Calculated properties

alpha-Al2O3 (R-3c), (V_O + Ga_Al) complex, net magnetization 0 μB (q = +2), 1 μB (q = +1), metastable geometry for q = +1; r²SCAN (remark: one charge is never the lowest (negative U); such barriers missed their lab check, and real ones can be far lower); classical barrier to electron trapping by the defect in charge state +2, from configuration-coordinate curves 1.77 eV; Marcus barrier for conduction-band electron capture by the +2 charge state 1.57 eV; classical thermal barrier for hole capture from the 1D configuration-coordinate model, starting charge state +1 0.25 eV; Marcus activation energy for hole capture by the defect in charge state +1 0.22 eV
ferroelectric orthorhombic HfO2, W_Hf center, net spin moment: 1 μB for charge +1, 2 μB for charge 0; HISS (remark: such barriers missed their lab check, and real ones can be far lower); classical barrier to electron trapping by the defect in charge state +1, from configuration-coordinate curves 1.06 eV; Marcus barrier for conduction-band electron capture by the +1 charge state 1.04 eV; Marcus activation energy for hole capture by the defect in charge state 0 1.94 eV
4H-SiC, (Si_C + Mg_Si) complex, on the quasi-cubic site of C and the quasi-cubic site of Si, net spin 1 μB at charge +3 and 2 μB at charge +2; HISS (remark: it has rearranged away from the named sites; one charge is never the lowest (negative U); one vibration describes it poorly; from an extrapolated curve; such barriers missed their lab check, and real ones can be far lower); classical thermal barrier for hole capture from the 1D configuration-coordinate model, starting charge state +2 1.19 eV
α-quartz SiO2 (P3_221), (V_O + Zr_Si) complex, net spin moment: 0 μB for charge 0, 1 μB for charge -1; HSE06 (remark: such barriers missed their lab check, and real ones can be far lower); classical barrier to electron trapping by the defect in charge state 0, from configuration-coordinate curves 0.00 eV; Marcus barrier for conduction-band electron capture by the 0 charge state 0.00 eV
wurtzite AlN, (V_Al + Ga_Al) complex, net magnetization 1 μB (q = -2), 0 μB (q = -3), metastable geometry for q = -2; DD-r2SCAN (remark: such barriers missed their lab check, and real ones can be far lower); classical barrier to electron trapping by the defect in charge state -2, from configuration-coordinate curves 1.70 eV; Marcus barrier for conduction-band electron capture by the -2 charge state 1.75 eV; Marcus activation energy for hole capture by the defect in charge state -3 2.02 eV
cubic Y2O3 (Ia-3), Ti_Y center, 6-coordinate Y site, mean Y–O bond length 2.28 Å, spin-only moments 1 μB (charge 0) and 2 μB (charge -1); HSE06 (remark: such barriers missed their lab check, and real ones can be far lower); classical barrier to electron trapping by the defect in charge state 0, from configuration-coordinate curves 0.13 eV
InGaZnO4 (P2/m), (V_Ga + Hf_In) complex, cation-ordered model, 6-fold O-coordinated In site, mean neighbour distance 2.19 Å, spin moment 1 μB at charge -1 and 0 μB at charge -2; DD-r2SCAN (remark: such barriers missed their lab check, and real ones can be far lower); classical barrier to electron trapping by the defect in charge state -1, from configuration-coordinate curves 0.06 eV; Marcus barrier for conduction-band electron capture by the -1 charge state 0.09 eV; Marcus activation energy for hole capture by the defect in charge state -2 0.12 eV
HfSiO4 (I41/amd), Fe on Hf's site, net spin 7 μB at charge +1 and 6 μB at charge 0, in a metastable form at charge 0; HISS (remark: from an extrapolated curve; such barriers missed their lab check, and real ones can be far lower); classical thermal barrier for hole capture from the 1D configuration-coordinate model, starting charge state 0 0.06 eV; Marcus activation energy for hole capture by the defect in charge state 0 0.06 eV
wurtzite GaN (P63mc), Be on Ga's site next to Ca on Ga's site, net spin 0 μB at charge 0 and 1 μB at charge -1; DD-r2SCAN (remark: the carrier changes its orbital on the way; one vibration describes it poorly; such barriers missed their lab check, and real ones can be far lower); classical thermal barrier for hole capture from the 1D configuration-coordinate model, starting charge state -1 0.35 eV
rutile TiO2 (P42/mnm), vacancy of Ti, net spin 1 μB at charge -3 and 0 μB at charge -4; HSE06 (remark: one charge is never the lowest (negative U); an unsure charge correction; depends on the cell's size; the host also self-traps holes; from an extrapolated curve; such barriers missed their lab check, and real ones can be far lower); classical thermal barrier for hole capture from the 1D configuration-coordinate model, starting charge state -4 0.23 eV; Marcus activation energy for hole capture by the defect in charge state -4 0.23 eV
zinc-blende CdTe (F-43m), vacancy of Te, net spin 1 μB at charge +1 and 0 μB at charge 0; DD-r2SCAN (remark: one charge is never the lowest (negative U); one vibration describes it poorly; such barriers missed their lab check, and real ones can be far lower); classical barrier to electron trapping by the defect in charge state +1, from configuration-coordinate curves 0.03 eV; Marcus barrier for conduction-band electron capture by the +1 charge state 0.00 eV; Marcus activation energy for hole capture by the defect in charge state 0 0.01 eV
cubic BAs, Bi_B center, net spin moment: 1 μB for charge +1, 0 μB for charge 0; r²SCAN (remark: such barriers missed their lab check, and real ones can be far lower); classical thermal barrier for hole capture from the 1D configuration-coordinate model, starting charge state 0 0.56 eV
cubic GaAs, Rh_Ga center, net spin moment: 1 μB for charge +1, 2 μB for charge 0; DD-r2SCAN (remark: the spin is unsure; from an extrapolated curve; such barriers missed their lab check, and real ones can be far lower); classical barrier to electron trapping by the defect in charge state +1, from configuration-coordinate curves 1.15 eV; classical thermal barrier for hole capture from the 1D configuration-coordinate model, starting charge state 0 0.19 eV
Si-I, (Zn_Si + As_Si) complex, net spin moment: 1 μB for charge 0, 0 μB for charge -1; DD-r2SCAN (remark: from an extrapolated curve; such barriers missed their lab check, and real ones can be far lower); classical barrier to electron trapping by the defect in charge state 0, from configuration-coordinate curves 0.78 eV
ZB InP, Mn_In center, net spin moment: 4 μB for charge 0, 5 μB for charge -1; r²SCAN (remark: depends on the cell's size; from an extrapolated curve; such barriers missed their lab check, and real ones can be far lower); classical barrier to electron trapping by the defect in charge state 0, from configuration-coordinate curves 0.96 eV; classical thermal barrier for hole capture from the 1D configuration-coordinate model, starting charge state -1 0.08 eV
h-BN (P63/mmc), vacancy of B, net spin 1 μB at charge -2 and 0 μB at charge -3, in a metastable form at charge -3; DD-r2SCAN (remark: an unsure charge correction; such barriers missed their lab check, and real ones can be far lower); classical barrier to electron trapping by the defect in charge state -2, from configuration-coordinate curves 0.26 eV; Marcus barrier for conduction-band electron capture by the -2 charge state 0.12 eV
wurtzite ZnO (P63mc), C on O's site, net spin 0 μB at charge +4 and 1 μB at charge +3; HISS (remark: the same atoms are lower as another defect; one charge is never the lowest (negative U); an unsure charge correction; such barriers missed their lab check, and real ones can be far lower); classical thermal barrier for hole capture from the 1D configuration-coordinate model, starting charge state +3 0.08 eV
beta-Si3N4 (P63/m), B on Si's site next to a vacancy of N, on the N site with 3 Si neighbours at a mean 1.73 Å, net spin 0 μB at charge 0 and 1 μB at charge -1; r²SCAN (remark: one charge is never the lowest (negative U); from an extrapolated curve; such barriers missed their lab check, and real ones can be far lower); classical barrier to electron trapping by the defect in charge state 0, from configuration-coordinate curves 0.00 eV
monoclinic ZrO2, Pb_Zr center, net spin moment: 0 μB for charge 0, 1 μB for charge -1; DD-r2SCAN (remark: one charge is never the lowest (negative U); from an extrapolated curve; such barriers missed their lab check, and real ones can be far lower); classical barrier to electron trapping by the defect in charge state 0, from configuration-coordinate curves 0.37 eV
hexagonal La2O3 (P-3m1), Si_La center, net magnetization 1 μB (q = 0), 0 μB (q = -1), metastable geometry for q = 0; HSE06 (remark: one charge is never the lowest (negative U); the host also self-traps holes; from an extrapolated curve; such barriers missed their lab check, and real ones can be far lower); classical thermal barrier for hole capture from the 1D configuration-coordinate model, starting charge state -1 1.06 eV
rutile GeO2 (P4_2/mnm), Al_Ge center, net spin moment: 1 μB for charge 0, 0 μB for charge -1; DD-r2SCAN (remark: the carrier changes its orbital on the way; such barriers missed their lab check, and real ones can be far lower); classical barrier to electron trapping by the defect in charge state 0, from configuration-coordinate curves 1.17 eV
bixbyite In2O3, Cd_In center, 6-coordinate In site, mean In–O bond length 2.19 Å, spin-only moments 2 μB (charge +1) and 1 μB (charge 0); r²SCAN (remark: the same atoms are lower as another defect; from an extrapolated curve; such barriers missed their lab check, and real ones can be far lower); classical barrier to electron trapping by the defect in charge state +1, from configuration-coordinate curves 0.80 eV; Marcus barrier for conduction-band electron capture by the +1 charge state 1.18 eV
zinc-blende ZnS (F-43m), V_Zn center, net spin moment: 1 μB for charge -1, 0 μB for charge -2; HSE06 (remark: one charge is never the lowest (negative U); such barriers missed their lab check, and real ones can be far lower); classical barrier to electron trapping by the defect in charge state -1, from configuration-coordinate curves 2.14 eV; Marcus activation energy for hole capture by the defect in charge state -2 0.22 eV
tetragonal SrTiO3 (I4/mcm), Cr_Ti center, net spin moment: 1 μB for charge +1, 2 μB for charge 0; HISS (remark: the carrier changes its orbital on the way; depends on the cell's size; may include a distortion of the host itself; such barriers missed their lab check, and real ones can be far lower); classical barrier to electron trapping by the defect in charge state +1, from configuration-coordinate curves 0.79 eV; Marcus barrier for conduction-band electron capture by the +1 charge state 0.68 eV; Marcus activation energy for hole capture by the defect in charge state 0 0.03 eV